When Bi₄InTe₇ (P3̄m1, trigonal) is calculated with r2SCAN+rVV10, the first-neighbor distance r(Bi–Te) is 3.06 Å and the first-neighbor distance r(In–Te) is 3.09 Å. We ran HSE06 on BaRh₂Ge₄S₆ (010) (Pbca, orthorhombic) (terminated by a half-occupied layer of Ba over S, from the bulk band edges) and found that its VBM depth below vacuum is 2.62 eV. We ran DD-RSH-CAM on In on Cd's site in MgCdGe2As4 (I-4) and found that its transition level ε(+/0) measured from the VBM is 1.24 eV and its transition level ε(+/0) measured down from the CBM is 0.00 eV. When the (110) surface of tetragonal zircon BiVO4 (I41/amd) (ending in 2 O over BiV, from the bulk band edges) is calculated with r2SCAN, the conduction band minimum below the vacuum level is 4.97 eV. When L21 Pd₂MnIn (100) (terminated by a half-occupied layer of MnIn over 2 Pd) is calculated with r2SCAN, the surface energy γ is 1.60 J/m^2. When the (100) surface of HfO2 (P42/nmc) (ending in HfO2 over HfO2, from the bulk band edges) is calculated with r2SCAN, the VBM depth below vacuum is 6.02 eV. When a Si vacancy defect in 24R-silicon carbide (on the 3a site, fractional coordinates 0, 0, 0.71) is calculated with r2SCAN with HSE06 band edges, the no-phonon line energy for hole trapping by the defect in charge state +1 is 1.40 eV, the reorganization energy for hole capture by the q = +1 defect is 0.28 eV, the avg. phonon energy (h⁺ capture at q = +1) is 84 meV, the S (Huang–Rhys, lower bound) for h⁺ capture at q = +1 is 3.3, the classical barrier height E_b for nonradiative h⁺ capture at q = +1 is 1.13 eV and the peak emission energy E_em for hole capture at charge +1 (if radiative) is 1.12 eV. When the (100) surface of PtSnSe4 (C2/m) (ending in Se over Se and PtSn, from the bulk band edges) is calculated with r2SCAN+rVV10, the conduction band minimum below the vacuum level is 4.74 eV. When N at the O position in beta-bismuth niobate (Wyckoff position 2i (0.42, 0.45, 0.23)) is calculated with r2SCAN with HSE06 band edges, the unpaired electron number in the q = +3 state is 0.00, the unpaired electron number in the q = +2 state is 1, the unpaired electron number in the q = +1 state is 0.00 and the unpaired electron number in the q = -1 state is 0.00. When zinc selenite (100) (Pbca, orthorhombic) (terminated by O over Se, from the bulk band edges) is calculated with r2SCAN, the VBM depth below vacuum is 7.58 eV. When yttrium orthoaluminate (010) (Cmcm, orthorhombic) (terminated by 2 Al over 2 O, from the bulk band edges) is calculated with HSE06, the VBM depth below vacuum is 7.56 eV. When Mg at the Zr position next to an O vacancy defect in m-zirconia is calculated with PBE0 (remark: the host may rearrange around Mg_Zr–v_O(+2)), the transition level ε(2+/0) measured from the VBM is 1.45 eV. We ran r2SCAN+rVV10 on 2H-vanadium disulfide (P6₃/mmc, hexagonal) and found that its E_hull is 14 meV/atom, its cohesive energy is 4.75 eV per atom and its ρ is 3.59 g/cc. When the (110) surface of Ni5Pt (C2/m) (ending in Ni over Ni, Ni and Pt and, on the other side, ending in Ni over Ni and Pt) is calculated with r2SCAN, the average surface formation energy is 2.38 J/m^2 and the directionally averaged mean tensile surface stress f is 1.3 N/m. We ran r2SCAN+rVV10 with HSE06 band edges on Co at the Al position in Sr₃AlAs₃ (Cmce, orthorhombic) and found that its unpaired electron number in the q = 0 state is 4 and its unpaired electron number in the q = -1 state is 3. When a random alloy of Y0.75Sn0.25MgCu4 (F-43m) is calculated with r2SCAN, the formation energy per atom is -0.18 eV per atom. We ran r2SCAN on a neutral Ge vacancy defect in Ta₅Ge₃ (I4/mcm, tetragonal) (8h site at (0.36, 0.86, 0), Ge-rich conditions) and found that its unrelaxed formation energy E_f is 2.05 eV and its variation of the total magnetic moment is 0.0 μ_B. When a dilute Ru solute in W5Si3 (I4/mcm) is calculated with r2SCAN (remark: it replaces W), the ΔH_sol at saturation is 0.68 eV and the ΔV is -1.4 Å³ per solute atom. When Ba₃Mg₂Sb₄ (001) (C2/m, monoclinic) (terminated by Ba over Sb) is calculated with r2SCAN+rVV10, the outward relaxation of surface Ba atoms relative to the slab center is -0.30 Å. When Eu(NO₃)(OH)₂ (P2₁, monoclinic) is calculated with r2SCAN+rVV10, the E_hull is 0.0 meV/atom, the cohesive energy is 4.39 eV per atom and the ρ is 4.66 g/cc. We ran r2SCAN+rVV10 on calcium hydride iodide (001) (P4/nmm, tetragonal) (terminated by I over Ca) and found that its cleavage energy E_cl is 15.7 meV Å⁻² and its direction-averaged surface stress (tensile positive) is 0.1 N/m. We ran DD-RSH-CAM on interstitial Bi in Bi6TeO12 (R-3) and found that its transition level ε(3+/+) measured from the VBM is 2.54 eV and its transition level ε(3+/+) measured down from the CBM is 1.60 eV. We ran r2SCAN+rVV10 on Ba₃YScS₆ (011̄2) (R3̄c, rhombohedral) (terminated by a half-occupied layer of BaY over S) and found that its E − E_VBM of occupied surface states is 0.11 eV, its lowest empty surface level below the bottom of the conduction band is 0.39 eV and its direction-averaged surface stress (tensile positive) is 0.0 N/m. We ran r2SCAN+rVV10 with HSE06 band edges on a Se vacancy defect in antimony selenide (C2/m, monoclinic) (Wyckoff position 4i (0.12, 0, 0.96), at the chemical potential limit that most favours the defect) (remark: further charges may be stable) and found that its formation energy for E_F in the middle of the band gap is 0.74 eV. When Cl on O's site in BaCa(CO3)2 (P21/m) (site 2e at 0.64 0.25 0.51, in the growth that favours it most) is calculated with r2SCAN with HSE06 band edges (remark: further charges may be stable), the formation energy at the VBM for charge state +1 is -0.11 eV, the formation energy at the VBM for charge state 0 is 3.22 eV and the formation energy at the VBM for charge state -1 is 6.80 eV. When Be at the B position in Ag₂B₂SeS₃ (C2, monoclinic) (under the most favorable growth conditions for the defect) is calculated with r2SCAN with HSE06 band edges, the formation energy at the VBM for charge state 0 is 0.70 eV and the formation energy at the VBM for charge state -1 is 0.88 eV. We ran r2SCAN on B2 ZrPd (110) (terminated by ZrPd over ZrPd) and found that its electron work function is 3.72 eV. We ran r2SCAN+rVV10 with HSE06 band edges on a Cd vacancy defect in Cd₂ZnTe₃ (Cc, monoclinic) (on the 4a site, fractional coordinates 0, 0.08, 0) (remark: further charges may be stable) and found that its transition level ε(2+/0) measured from the VBM is 0.01 eV, its transition level ε(2+/0) measured down from the CBM is 1.75 eV, its transition level ε(0/2-) measured from the VBM is 0.34 eV and its transition level ε(0/2-) measured down from the CBM is 1.42 eV. When Si at the Al position next to an Al vacancy defect in theta-alumina is calculated with PBE0 (remark: the host may rearrange around Si_Al–v_Al(+2); the host may rearrange around v_Al(+1)), the association energy for Si_{Al}⁺ + Vac_{Al}⁺ → (Si_{Al}–Vac_{Al})²⁺ (positive means attraction) is -0.93 eV. We ran r2SCAN on CaCu₂P₂ (101) (I4/mmm, tetragonal) (terminated by P over Cu) and found that its electron work function is 4.86 eV. We ran HSE06 on a H interstitial in Mg₂Cd₃TeS₄ (I4̄m2, tetragonal) and found that its transition level ε(+/-) measured from the VBM is 1.23 eV and its transition level ε(+/-) measured down from the CBM is 0.54 eV. When WMnIr₆ (201) (P4/mmm, tetragonal) (terminated by WMnIr₆ over WMnIr₆) is calculated with r2SCAN, the electron work function is 5.25 eV.